{"formula": "GaRbFr2F6", "sg": "Fm-3m", "case": "Al_Ga center, 1 in 4", "xc": "DFT (PBEsol)", "ΔE_sub [eV]": -3.49}
{"formula": "pyrite-type zinc peroxide", "case": "Li_Zn center, 1 in 16", "xc": "MACE-MPA-0 (machine-learned potential)", "ΔE_sub [eV]": -0.62}
{"formula": "Zn6Fe", "sg": "Fm-3m", "case": "Ni_Fe center, 1 in 4", "xc": "PET-OMat-S (machine-learned potential)", "ΔE_sub [eV]": -0.13}
{"formula": "CoFeCuGe2", "sg": "P2/c", "case": "Li_Cu center, 1 in 6", "xc": "DFT (PBEsol)", "ΔE_sub [eV]": -0.33}
{"formula": "AgLaMg", "sg": "P31m", "case": "Pt_Ag center (next to 3 La and 6 Mg), 1 in 9", "xc": "hybrid DFT (HSE06)", "remark": "doubtful: it includes the strain energy of another functional's geometry", "ΔE_sub [eV]": -1.88}
{"formula": "ZnPtIrZr", "sg": "I-4m2", "case": "Nb_Zr center, 1 in 8", "xc": "MACE-MPA-0 (machine-learned potential)", "ΔE_sub [eV]": 0.92}
{"formula": "Mo3Ta3CN3", "sg": "P4mm", "case": "substitutional vanadium on the molybdenum site (next to 2 N), 1 in 12", "xc": "DFT (PBEsol)", "ΔE_sub [eV]": -0.31}
{"formula": "Sn2Pd3Mg2", "sg": "R3m", "case": "Cd_Pd center (site 2 of 3), 1 in 12", "xc": "hybrid DFT (HSE06)", "remark": "doubtful: it includes the strain energy of another functional's geometry", "ΔE_sub [eV]": 2.17}
{"formula": "perovskite GaYO3", "case": "Ge_O center (4-fold site), 1 in 24", "xc": "r²SCAN+D3(BJ)", "ΔE_sub [eV]": 10.34}
{"formula": "Cd4Zn3S7", "sg": "Imm2", "case": "Sb substituting for S (site 4 of 7), 1 in 14", "xc": "AM05", "remark": "doubtful: it includes the strain energy of another functional's geometry", "ΔE_sub [eV]": 2.82}
{"formula": "Cs3As", "sg": "P63cm", "case": "Sn substituting for As, 1 in 6", "xc": "DFT (PBEsol)", "ΔE_sub [eV]": 1.23}
{"formula": "Pb2Mg2S3Se", "sg": "Pm", "case": "Cl_S center (site 3 of 3), 1 in 12", "xc": "DFT (r2SCAN)", "ΔE_sub [eV]": 0.32}
{"formula": "strontium metasilicate (SrSiO3)", "sg": "Pm-3m", "case": "S_O center, 1 in 24", "xc": "DFT-LDA", "remark": "doubtful: it includes the strain energy of another functional's geometry", "ΔE_sub [eV]": 6.79}
{"formula": "WMo2SnS8", "sg": "P-6m2", "case": "Br substituting for S (site 1 of 4), 1 in 24", "xc": "r²SCAN+D3(BJ)-ATM", "ΔE_sub [eV]": 1.78}
{"formula": "potassium hexachloroniobate(IV) (K2NbCl6)", "sg": "P4/mnc", "case": "Br_Cl center (1-fold site), 1 in 24", "xc": "DFT (PBEsol)", "ΔE_sub [eV]": 0.38}
{"formula": "Pd5Ba", "sg": "P6/mmm", "case": "Zn_Pd center (8-fold site), 1 in 30", "xc": "PET-OMat-S (machine-learned potential)", "ΔE_sub [eV]": -0.98}
{"formula": "zinc-blende indium arsenide", "case": "Zr_In center, 1 in 27", "xc": "vdW-DF3-opt1", "remark": "doubtful", "ΔE_sub [eV]": -0.03}
{"formula": "infinite-layer CuSrO2", "case": "Ga_Cu center, 1 in 8", "xc": "DFT (PBEsol)", "ΔE_sub [eV]": -1.85}
{"formula": "RuSc2LiO6", "sg": "P21/c", "case": "Zr_Sc center, 1 in 8", "xc": "PET-OMat-S (machine-learned potential)", "remark": "not the ground state", "ΔE_sub [eV]": -0.94}
{"formula": "Pd6Cu2B", "sg": "Fm-3m", "case": "Ag substituting for Pd, 1 in 24", "xc": "DFT (r2SCAN)", "remark": "doubtful", "ΔE_sub [eV]": 0.46}
{"formula": "Zr6Hf3N", "sg": "Cmc21", "case": "F_N center, 1 in 4", "xc": "rev-vdW-DF2", "remark": "doubtful: it includes the strain energy of another functional's geometry", "ΔE_sub [eV]": 0.45}
{"formula": "AlBaBO3F2", "sg": "P-62c", "case": "As_O center, 1 in 18", "xc": "PBEsol+D3", "remark": "doubtful: it includes the strain energy of another functional's geometry", "ΔE_sub [eV]": 8.81}
{"formula": "Nb2HfC3", "sg": "P-3m1", "case": "Mo_Nb center, 1 in 8", "xc": "DFT-LDA", "remark": "doubtful: it includes the strain energy of another functional's geometry", "ΔE_sub [eV]": 1.40}
{"formula": "ZnNi4Y2As3", "sg": "C222", "case": "Au_Ni center (site 2 of 3), 1 in 12", "xc": "DFT (r2SCAN)", "ΔE_sub [eV]": 0.99}
{"formula": "BaAl4", "sg": "I4/mmm", "case": "In substituting for Al (5-fold site), under -1.5% of biaxial strain in the (001) plane, 1 in 20", "xc": "DFT (PBEsol)", "ΔE_sub [eV]": -0.06}
{"formula": "Zn2Pd9Mg", "sg": "P4/mmm", "case": "Hg_Zn center, 1 in 8", "xc": "PET-MAD-S 1.6 (machine-learned potential)", "ΔE_sub [eV]": 0.97}
{"formula": "VHf2Te6", "sg": "P-1", "case": "Fe_V center, 1 in 4", "xc": "r²SCAN+rVV10", "remark": "doubtful: it includes the strain energy of another functional's geometry", "ΔE_sub [eV]": -0.96}
{"formula": "Ga3U", "sg": "Pm-3m", "case": "Pb_Ga center, 1 in 24", "xc": "PET-OMat-S (machine-learned potential)", "ΔE_sub [eV]": 0.81}
{"formula": "RbSb", "sg": "P21/c", "case": "S_Sb center (8-fold site), 1 in 16", "xc": "DFT (r2SCAN)", "ΔE_sub [eV]": -0.51}
{"formula": "Ca5Sb3", "sg": "P63/mcm", "case": "In_Sb center, 1 in 12", "xc": "MS-PBEl", "remark": "doubtful: it includes the strain energy of another functional's geometry", "ΔE_sub [eV]": 1.67}
{"formula": "La8GeP3Te4", "sg": "R-3m", "case": "Br_Te center (site 1 of 2), 1 in 8", "xc": "PET-MAD-S 1.6 (machine-learned potential)", "ΔE_sub [eV]": -0.14}
{"formula": "CuCo2MnN", "sg": "P2/m", "case": "Cr_Cu center, 1 in 6", "xc": "DFT (PBEsol)", "remark": "doubtful", "ΔE_sub [eV]": 0.09}